According to r²SCAN, MnCo3Pt12 (P4/mmm) has a m(Mn) of 4.07 μ_B.
At the r²SCAN level, Mg2CuAu4 (I4/mmm) shows a Cu 3d partial density of states at the Fermi level per eV per Cu atom of 0.087 and an Au 5d partial density of states at the Fermi level per eV per Au atom of 0.085.
At the r²SCAN level, RhPd2Sn4 (R-3m) shows a Rh 4d partial density of states at the Fermi level per eV per Rh atom of 0.43, a Pd 4d partial density of states at the Fermi level per eV per Pd atom of 0.18, a Sn 5s partial density of states at the Fermi level per eV per Sn atom of 0.057 and a Sn 5p partial density of states at the Fermi level per eV per Sn atom of 0.30.
According to r²SCAN, BiIrS2 (R-3m) has a plasma frequency of 4.65 eV, a Fermi-surface rms average of vF of 11.1 ×10⁵ m/s, a product of resistivity and mean free path of 25.7 ×10⁻¹⁶ Ω m², a plasma frequency along the direction where it is lowest of 0.54 eV, a maximum plasma frequency of 5.68 eV and a product of bulk resistivity and mean free path (ρ0λ) along the optimal axis of 17.2 ×10⁻¹⁶ Ω m².
According to r²SCAN, Zr2PdZn (P4/mmm) has a plasma frequency of 4.38 eV, a Fermi-surface rms average of vF of 4.17 ×10⁵ m/s, a product of resistivity and mean free path of 11.3 ×10⁻¹⁶ Ω m², a plasma frequency along the direction where it is lowest of 4.19 eV, a maximum plasma frequency of 4.75 eV and a product of bulk resistivity and mean free path (ρ0λ) along the optimal axis of 9.24 ×10⁻¹⁶ Ω m².
According to r²SCAN, FrRb2SiF7 (P4/mbm) has an ab-plane effective electron mass of 0.46 m₀ and an electron effective mass along [001] of 0.45 m₀.
According to r²SCAN, TaNb2As (I-4) has a mean interband ε″ (800–2500 nm) of 53.
At the r2SCAN+SOC level, C28H30N4O2S2 (P-1) shows an energy separation of the spin-split valence bands of 0.00 meV, a valence-band spin-splitting strength αv of 0.00 eV Å, a conduction-band spin splitting of 0.00 meV and a coefficient α of the linear-in-k spin splitting in the conduction band of 0.00 eV Å.
According to r²SCAN, NiPd2Zn3 (P4/mmm) has a main component Vzz of the EFG tensor at Ni of -0.88 ×10²¹ V/m², a quadrupole asymmetry parameter for nickel of 0.00, a magnitude of CQ(Ni) of 3.46 MHz, a highest zero-field quadrupole resonance frequency of the Ni nuclei of 1.73 MHz, a main component Vzz of the EFG tensor at Pd of 5.08 ×10²¹ V/m² and a quadrupole asymmetry parameter for palladium of 0.00.
At the r²SCAN level, Y3Cu3Zn8 (Immm) shows a volume-normalised absorption cross-section of a small spherical particle in water over 400–700 nm of 23 μm²/μm³ and a volume-normalised absorption cross-section of a small spherical particle in water over 700–1350 nm of 3.8 μm²/μm³.
At the r²SCAN level, Ca3Mg4Si4 (Immm) shows an interband contribution to ε2 at 3 eV of 22 and an interband contribution to ε2 at 5 eV of 5.1.
At the r²SCAN level, Ca16Mg3Sn13 (Amm2) shows a formation enthalpy of -0.71 eV/atom.
At the r2SCAN+rVV10 level, Rb2Cd2Te2S (C2/m) shows a formation enthalpy of -0.97 eV/atom.
According to r2SCAN+U, BiFeO4 (I4_1/a) has a main component Vzz of the EFG tensor at O of 9.43 ×10²¹ V/m², a quadrupole asymmetry parameter for oxygen of 0.73, a magnitude of CQ(O) of 5.83 MHz and a highest zero-field quadrupole resonance frequency of the O nuclei of 1.61 MHz.
According to r²SCAN, TiRhPtSn (I-4m2) has an interband contribution to ε2 at 0.5 eV of 50, an interband contribution to ε2 at 0.75 eV of 38, an interband contribution to ε2 at 1 eV of 27, an interband contribution to ε2 at 1.25 eV of 26, an interband contribution to ε2 at 1.5 eV of 23 and an interband contribution to ε2 at 2 eV of 21.
At the r²SCAN level, the 193Ir Mössbauer spectrum of La4IrPt2 (C2/m) shows an Ir isomer shift relative to Ir metal of 3.20 mm/s.
According to r²SCAN, YScFe10 (Pmmm) has a mean Y Bader volume of 14.9 Å^3, a mean Sc Bader volume of 11.5 Å^3 and a mean Fe Bader volume of 14.7 Å^3.
According to r²SCAN, Hf4ON (P2_1/c) has a Hf 5d partial density of states at the Fermi level per eV per Hf atom of 0.53, an O 2p partial density of states at the Fermi level per eV per O atom of 0.065 and a N 2p partial density of states at the Fermi level per eV per N atom of 0.092.
According to r²SCAN, Ca2ZnAs2 (Cmc21) has a bulk modulus divided by modulus of rigidity of 1.56, a compressional wave velocity of 4.83 km/s, a sound velocity vT (shear mode) of 2.84 km/s, an average sound velocity of 3.15 km/s, a Debye temperature TD of 326 K and a minimal lattice thermal conductivity (k_min) of 0.71 W m⁻¹ K⁻¹.
According to r²SCAN, CaMg3Pt (P21/m) has a Ca 3d partial density of states at the Fermi level per eV per Ca atom of 0.44 and a Pt 5d partial density of states at the Fermi level per eV per Pt atom of 0.14.
According to r²SCAN, Ba3Pd4As4 (C2/m) has an electronic density of states at the Fermi level N(EF) of 0.48 per eV per atom.
At the r²SCAN level, CaTa2Al4 (I4/mmm) shows a DOS at EF with SOC of 0.54 per eV per atom and an atomization energy per atom with SOC of 4.77 eV/atom.
According to r²SCAN, Y2MgSn9 (P4/mmm) has a lightness in the CIE L*a*b* color space of 91, a CIELAB a* (+ red, − green) of 1, a colour coordinate b* of 3 and a chroma in the CIE L*a*b* colour space of 3.
According to r2SCAN+rVV10, Rb4PoS (R-3m) has a mean Rb Bader volume of 32.4 Å^3, a mean Po Bader volume of 72.3 Å^3 and a mean S Bader volume of 49.4 Å^3.